1. the aqueous cleavage of the Si-H bond of SiH(GeH3)(OH)-H (a cluster model of SiGe) by OH⁻, 3 further explicit waters, etchant at 1 mol/L, associative path: B3LYP-D4/C-PCM (remark: this method missed its lab check) Gibbs energy rise at 25 °C (between the two points that set ωB97M-V's barrier) 65.5 kJ/mol